First-principles data

With r²SCAN-D4//ωB97X-D3(BJ), we obtain for gaseous SnCl3(NHtBu) (name: (tert-butylamido)trichlorotin) (remark: not checked against measurements) a vertical ionisation energy (VIE) of 9.06 eV, a vertical EA of 0.61 eV, an adiabatic electron affinity (AEA) of 2.05 eV and an E(neutral) − E(anion) at the anion's equilibrium geometry of 3.27 eV.
Calculations on tetragonal (P42/nmc) ZrO2 with Dy on 18.8% of the cation sites and compensating vacancies on 4.69% of the O sites (stress-free, one quasi-random Zr26Dy6O61 cell) with r²SCAN+rVV10 (remark: this method missed its lab check; the polar phase is strongly distorted; a more distorted form of the stress-free polar phase is lower; nearer to cubic than to tetragonal) yield an energy above the polar orthorhombic phase (Pca2_1) of -74.1 meV per formula unit.
Calculations on the Co(iPr-DAD)2/AlI3/H2 thermal ALD process for CoAl on Al/Co-terminated CoAl(110) (doses: 10 Pa for 2 s then 100 Pa for 10 s then 100 Pa for 10 s, with 5 s purges, iPr-dad: 1,4-diisopropyl-1,4-diazabutadiene) with a mean-field microkinetic model on optB88-vdW//rev-vdW-DF2 (worse than guessing on published processes) (remark: this model missed its lab check; the model has no sink for the precursor's carbon, so any that stays limits growth; no sign that the precursor is stable) yield a T_max of the ALD window (temperature scan from 50 to 400 °C) of 400 °C.
Calculations on a shorted MIM capacitor with a wurtzite ZnO(0001) dielectric and Rh(111) electrodes (8 cation layers, mismatch taken up by straining the fcc Rh, abrupt interfaces, no domain walls, layers counted from the electrode the polarization points away from) with r²SCAN+rVV10 (remark: not checked against measurements) yield a local density of states at the Fermi energy in cation plane 1 of 0.036 per eV per cation, a local density of states at the Fermi energy in cation plane 2 of 0.0030 per eV per cation, a local density of states at the Fermi energy in cation plane 3 of 0.00065 per eV per cation, a local density of states at the Fermi energy in cation plane 4 of 0.00026 per eV per cation, a local density of states at the Fermi energy in cation plane 5 of 0.00035 per eV per cation and a local density of states at the Fermi energy in cation plane 6 of 0.0019 per eV per cation.
Calculations on the reaction MoOCl3* + BH2* → MoOCl2* + BH2Cl* on Mo(110) with RPBE//rev-vdW-DF2 (remark: only an estimate, as no saddle converged) yield an E_act vs. separately adsorbed reactants of 1.05 eV.
Calculations on the aqueous cleavage of the Sn-O bond of Sn(CH3)(OH)2-OSn(OH)2CH3 (a cluster model of a tin-oxo resist) by water (helped by NH3) (1 M etchant, +3 explicit H2O, hydrolytic cleavage) with r²SCAN-D4/SMD//B3LYP-D4 (remark: this method missed its lab check; no saddle was found, so a constrained structure stands in for it; includes the metal's uptake of water; the metal may hold too few waters; forms with a further bridge, which can be much lower, were left out) yield a Gibbs free energy of activation for Sn–O bond cleavage at 25 °C relative to the separated reactants of -5.6 kJ/mol.
Calculations on cubic zinc-blende GaN with 16.7% of the cations substituted by Zn and 16.7% by Ti (fully relaxed Ga32Zn8Ti8N48 supercell, one special quasi-random structure) with GGA-PBEsol (remark: not checked against measurements) yield an a-axis length of 4.523 Å.
With HSE, we obtain for the self-trapped-hole peroxide state (q = +2) in a-In-Ga-Zn-O with In:Ga:Zn = 3:1:1 (on atoms no more than a few Å from an O site at the VB top that originally had 1.83 Å Ga–O, 2.03 Å Zn–O and 2.10 Å In–O bonds) (remark: a learned potential made the glass; not checked against measurements, and a related check on crystals missed; a single hole may be bound too weakly; one site in one model) an effective correlation energy U of -0.15 eV.
Calculations on an extra Bi atom in organosilicate glass (SiCOH) with one methyl group to each Si (charge 0, mean over cells) with r²SCAN+rVV10 on r²SCAN geometries (remark: not checked against measurements; the glass is a bond-switching model) yield an energy barrier to migrate 10 Å from the most stable site of 1.45 eV.
Calculations on scission of surface-bound Ti(NH2)Cl2 into surface-bound TiCl2 and NH2 on the N/Ti termination of TiN(100) with RPBE//rev-vdW-DF2 (remark: this method puts whole depositions too far uphill) yield a Δ_rE for separately adsorbed species of 1.00 eV.
Calculations on the gas-phase dissociative ionization e⁻ + SiHClBr2 → SiClBr2 + H⁺ + 2 e⁻ with B2GP-PLYP-D3(BJ)//ωB97X-D3(BJ) (remark: not checked against measurements) yield a thermodynamic threshold (T = 0 K) of 17.26 eV.
With r²SCAN ΔSCF on r²SCAN+rVV10 geometries, we obtain for a C atom (in C4H12NSi; bonded to 3 H and N; one of 2 alike) of the adsorbed product of the step O-H* + SiMe2(NMe2)2 → O-SiMe2(NMe2)* + HNMe2 on (-111)-oriented monoclinic HfO2 after surface hydroxylation (2.3 × 10¹⁴ terminal and 2.3 × 10¹⁴ bridging OH groups/cm²) (coverage = 0.76/nm2) (remark: not checked against measurements; the product may have lower forms) a ΔE_b(C 1s) vs. C bound to 3 H and one N in gaseous (CH3)2Si[N(CH3)2]2 of -0.51 eV, an initial-state contribution to the C 1s core-level shift relative to C bonded to 3 H and N in gas-phase SiMe2(NMe2)2 of 0.68 eV and a C 1s ΔE_B, final-state part (ref. C bonded to 3 H and 1 N in SiMe2(NMe2)2 gas) of -1.19 eV.
Calculations on the silyl-transfer reaction ScBr3 + Si2H6 → Sc(SiH3)Br2 + SiH3Br in the gas phase with ωB97X-D3(BJ) yield a Sc–Si internuclear separation for the new bond in the first-listed product of 2.67 Å, a Sc-Si Mayer BO (bond formed, product 1) of 0.94, a Hirshfeld partial charge on the Sc atom of the first product of 0.58 e, a d(Si–Br) of the new bond in the second product of 2.21 Å, a MBO of the newly formed Si–Br bond in product 2 of 1.13 and a Si Hirshfeld charge (product 2) of 0.31 e.
Calculations on the O⁻ + ReO2⁺ ion-pair channel of gas-phase ReO3 under electron impact with PBE0-D3(BJ)//ωB97X-D3(BJ) (remark: not checked against measurements; a ground state's spin is unsure) yield a thermodynamic threshold (T = 0 K) of 14.32 eV.
Calculations on the reaction SiHCl3(g) → SiCl3* + H* (dissociative adsorption; SiCl3 goes to the Si atom and H to the Ge atom) at the two atoms of one dimer (bare Si and bare Ge) on otherwise H-covered Si(001) with a (2×1) reconstruction (periodic surface cell, 2.36 nm²) with r²SCAN+rVV10 (remark: this method missed its lab check on barriers) yield an activation energy from the adsorbed state of 0.62 eV, an E_TS − E(separated reactants) of 0.23 eV, a backward reaction barrier of 2.42 eV and a maximum uphill energy along the reaction pathway, from any state to any later one of 0.62 eV.
Calculations on the gas-phase dissociative electron attachment e⁻ + RhCp(CO)(OH2) → Rh(CO)(OH2) + Cp⁻ with ωB97M-V//ωB97X-D3(BJ) (remark: not checked against measurements) yield a thermodynamic threshold (T = 0 K) of 1.00 eV.
Calculations on wurtzite GaN alloyed with Zn and Sn at 4.17% and 4.17% of the cation sites, respectively (fully relaxed Ga44Zn2Sn2N48 supercell, one special quasi-random structure) with GGA-PBEsol (remark: not checked against measurements) yield an a-axis length of 3.198 Å and a lattice constant c of 5.209 Å.
Calculations on the gas-phase dissociative ionization e⁻ + RuI(CO)3 → RuI(CO)2 + CO⁺ + 2 e⁻ with CCSD(T)//ωB97X-D3(BJ) (remark: not checked against measurements) yield a thermodynamic threshold (T = 0 K) of 15.29 eV.
With r²SCAN, we obtain for an added hydrogen atom in amorphous Ta50N32O18 (one simulation box, energy maximum along the lowest-barrier percolating route, surrounded by Ta at 1.86, 1.93 and 1.96 Å, before zero-point correction) (remark: not checked against measurements; for H in metallic glasses such barriers are mostly above the measured ones; a learned potential made the glass) a permeability activation energy E_Φ per atom referenced to H2(g) of 0.58 eV and a diffusion barrier of 1.26 eV.
Calculations on H-atom loss on electron ionization of gaseous GeH2(CO) (products: GeH(CO)⁺ + H + 2 e⁻) with B2GP-PLYP-D3(BJ)//ωB97X-D3(BJ) (remark: not checked against measurements) yield a thermodynamic threshold (T = 0 K) of 10.32 eV.
With scalar-relativistic ωB97M-V, we obtain for an isolated pair of neutral Ru and Rh atoms (lowest electronic state found, head-on collision, by centre-of-mass energy) (remark: not checked against measurements) a distance of closest approach at 1 eV of 1.768 Å, a distance of closest approach at 3 eV of 1.684 Å, a distance of closest approach at 10 eV of 1.529 Å, a distance of closest approach at 30 eV of 1.346 Å, a distance of closest approach at 100 eV of 1.122 Å and a distance of closest approach at 300 eV of 0.910 Å.
Calculations on the ReCl5 + Si2H6 → ReHCl4 + SiH3SiH2Cl ligand-exchange transition state in the gas phase (triplet PES) with ωB97X-D3(BJ) yield a length of the Re-Cl bond being cleaved of 2.42 Å, a MBO(Re–Cl) for the breaking bond of 0.58, a length of the Si-H bond being cleaved of 1.81 Å, a MBO(Si–H) for the breaking bond of 0.29, a bond-forming Re···H distance of 1.71 Å and a Mayer bond order of the forming Re-H bond of 0.59.
With harmonic transition-state theory on rev-vdW-DF2, we obtain for the reaction CH3NH* → CH2NH* + H* on Si-terminated ZrSi2(021) (axes c < a < b) (remark: this method missed its lab check on barriers) a 200 °C forward rate constant, log10(k/s⁻¹) of -0.4, a 300 °C forward rate constant, log10(k/s⁻¹) of 1.9, a 400 °C forward rate constant, log10(k/s⁻¹) of 3.5 and a common logarithm of the rate constant of the back reaction in s⁻¹ per site, at 300 °C and unit coverages of 5.8.
Calculations on the second transition state in the aqueous oxidation of the Si-Ge bond of Si(OSiH3)2(GeH3)-GeH3 (a cluster model of SiGe under its native oxide) by peracetic acid (3 further explicit waters, etchant at 1 mol/L, multistep oxidation; at this point: Ge-O forms, Si-Ge breaks, O-O breaks and 2 H transfers) with ωB97M-V/SMD//B3LYP-D4 yield a Wiberg bond order (WBO) of the silicon–germanium bond to the leaving group of 0.72, an IAO-derived charge of the silicon center of 1.23 e and an IAO charge on the leaving Ge of 0.16 e.
Calculations on an interstitial hydrogen atom complexed with an oxygen interstitial (H(i)–O(i)) in corundum (alumina) (charge +1, C1 symmetry, local vibrational mode: the highest of 4, mainly a stretch of O-H) with r²SCAN (remark: rough, as the stretch pulls hard on its neighbours) yield a harmonic vibrational wavenumber of 2206 1/cm, a harmonic vibrational frequency (80-site supercell, single k-point) of 2186 1/cm, an ω_harm (defect H → D) of 1628 1/cm and an ω_harm (¹⁶O→¹⁸O, one O at 1.05 Å from defect H) of 2197 1/cm.
With scalar-relativistic r²SCAN, we obtain for an isolated pair of neutral P and Se atoms (lowest electronic state found, the interaction energy over the bare nuclei's repulsion) (remark: not checked against measurements) a screening function at an interatomic distance of 0.5 Å of 0.0702, a screening function at an interatomic distance of 0.6 Å of 0.0471, a screening function at an interatomic distance of 0.7 Å of 0.0319, a screening function at an interatomic distance of 0.8 Å of 0.0226, a screening function at an interatomic distance of 0.9 Å of 0.0165 and a screening function at an interatomic distance of 1 Å of 0.0122.
With optB88-vdW//rev-vdW-DF2, we obtain for AlBrCl3(ads) → AlBrCl2(ads) + Cl(ads) on Al3Sc(111) with mixed Al/Sc termination (remark: this method puts whole depositions too far uphill) a Δ_rE for separately adsorbed species of -0.64 eV.
Calculations on Si–O bond cleavage in SiF3-OSiH3 (a cluster model of SiO2) by F⁻ in aqueous solution (plus 3 explicit H2O, etchant conc. 1 M, proceeding associatively) with ωB97M-V/SMD//B3LYP-D4 (remark: this method missed its lab check) yield an electronic energy of the entrance-channel complex relative to the separated-reactant asymptote of -18.5 kJ/mol, a ΔE_elec of the first intermediate (adduct) vs. separated reactants of -101.9 kJ/mol, an E_elec of the Si–O bond-forming transition state TS2 relative to the sum of the isolated reactant energies of -88.6 kJ/mol, an electronic energy of the second intermediate (adduct) relative to the isolated reactants of -114.3 kJ/mol, a ΔE‡ of TS3 for 3 H transfers, measured from the separated reactants of -68.6 kJ/mol and a ΔE(IM3, adduct) relative to separated reactants of -90.4 kJ/mol.
Calculations on a freestanding (010) thin film (t = 0.9 nm) of titanium disilicide (TiSi2) [Cmcm] ([001] transport at 300 K, 6 atomic layers, two Si-terminated surfaces with an as-cut outer Si–Ti interlayer distance of 1.99 Å) with RPBE on rescaled r²SCAN geometries (remark: not checked against measurements) yield a conductance per unit width in the ballistic limit (Fermi energy shifted by -0.2 eV) of 10.6 G₀/nm, a conductance per unit width in the ballistic limit (Fermi energy shifted by -0.1 eV) of 11.1 G₀/nm, a conductance per unit width in the ballistic limit (Fermi energy shifted by +0.1 eV) of 7.93 G₀/nm and a conductance per unit width in the ballistic limit (Fermi energy shifted by +0.2 eV) of 7.15 G₀/nm.
Calculations on the gas-phase reaction AlH3(OMe2) → AlH3 + Me2O with PBE0-D3(BJ) (remark: this method missed its lab check) yield a bond dissociation enthalpy (BDE) at 298 K of 95.5 kJ/mol and a reaction entropy change at 298 K, 1 bar of 132 J/(mol K).
With HSE06+rVV10 on r²SCAN+rVV10 geometries, we obtain for one Al atom on free-standing graphene with a six-atom hole (one ring) whose 6 rim atoms are replaced by N (remark: the same calculation in r2SCAN+rVV10 missed its lab check) an E_sheet + E_free atom − E_sheet+atom at the most stable site of 4.21 eV and an energy of the lowest-energy site referenced to the adatom on the pristine sheet of -3.08 eV.
With r²SCAN, we obtain for C [Fd-3m] a unit cell dimension a of 3.558 Å. In experiments on C (Fd-3m), a = 3.56 Å (diamond).